DFT results

crystal & space group & system & functional & remark & result \\
\hline
orthorhombic SrCaZnP2 & Cmc2_1 & biaxially strained by -2% in the (001) plane & PBEsol & - & strain energy 7.094 meV atom⁻¹; average of the two in-plane principal stresses (tension taken as positive) -2.487 GPa \\
La4PSbAs2 & Cmmm & -2.25% biaxial strain in the (001) plane, other dimensions held & CHGNet 0.3.0 (machine-learned potential) & - & strain energy 13.98 meV atom⁻¹; average of the two in-plane principal stresses (tension taken as positive) -3.509 GPa \\
monoclinic Cu2CdSnSeTe3 & Cm & uniaxial strain ε = -1% along [100] & MACE-MPA-0 (machine-learned potential) & - & strain energy 0.398 meV atom⁻¹; uniaxial tensile stress (negative in compression) -0.428 GPa \\
orthorhombic Zn3STe2 & C222 & under biaxial strain of -2.25% in the (001) plane, other dimensions fixed & MACE-MPA-0 (machine-learned potential) & - & strain energy 8.923 meV atom⁻¹; average of the two in-plane principal stresses (tension taken as positive) -2.819 GPa \\
C12H8AuN5O3 & C2 & -0.75% biaxial strain in the (001) plane & r2SCAN+D3(BJ) & - & strain energy 0.193 meV atom⁻¹; average of the two in-plane principal stresses (tension taken as positive) -0.299 GPa \\
orthorhombic Ca3Mg & Cmcm & uniaxial strain ε = +0.75% along [001] & PET-OMat-S (machine-learned potential) & - & strain energy 0.092 meV atom⁻¹; uniaxial tensile stress (negative in compression) 0.097 GPa \\
In2AsP & P4/mmm & +2.25% shear strain between [001] and [110] & PBEsol & doubtful: the k-mesh, or the interpolation on it, may be too coarse & strain energy 0.512 meV atom⁻¹; τ_shear 0.434 GPa \\
cubic TaMo15 & Pm-3m & biaxially strained by +1% in the (001) plane & SevenNet-0 (machine-learned potential) & - & strain energy 2.187 meV atom⁻¹; average of the two in-plane principal stresses (tension taken as positive) 2.163 GPa \\
orthorhombic copper gallium oxide & Pna2_1 & biaxially strained by -1.6% in the (010) plane & MACE-MPA-0 (machine-learned potential) & - & strain energy 1.871 meV atom⁻¹; average of the two in-plane principal stresses (tension taken as positive) -1.085 GPa \\
trigonal V3NbAl2N2 & P3m1 & biaxially strained by +3% in the (11-20) plane & PET-OMat-S (machine-learned potential) & - & strain energy 21.45 meV atom⁻¹; average of the two in-plane principal stresses (tension taken as positive) 8.928 GPa \\
Pb4SbAsBr2 & I-4m2 & +3% biaxial strain in the (001) plane & WC & - & strain energy 18.10 meV atom⁻¹; average of the two in-plane principal stresses (tension taken as positive) 2.807 GPa \\
HfVMo2N4 & P3m1 & +1% biaxial strain in the (0001) plane, other dimensions held & PBEsol & - & strain energy 4.273 meV atom⁻¹; average of the two in-plane principal stresses (tension taken as positive) 6.959 GPa \\
stannite copper cadmium tin sulfide & - & [100] axis strained by +1%, remaining dimensions unchanged & PBEsol & - & strain energy 0.503 meV atom⁻¹; uniaxial tensile stress (negative in compression) 0.940 GPa \\
Cd2Hg3S2Se3 & Cm & -1.2% biaxial strain in the (100) plane & r2SCAN & - & strain energy 1.849 meV atom⁻¹; average of the two in-plane principal stresses (tension taken as positive) -0.820 GPa \\
Mg3Pd4Ga2 & P-3m1 & -2.4% biaxial strain in the (0001) plane & HSE12 & doubtful & strain energy 14.20 meV atom⁻¹ \\
tetragonal Cr8Co & I4/mmm & uniaxial strain ε = -2.4% along [100] & r2SCAN & doubtful & strain energy 7.181 meV atom⁻¹; uniaxial tensile stress (negative in compression) -8.592 GPa \\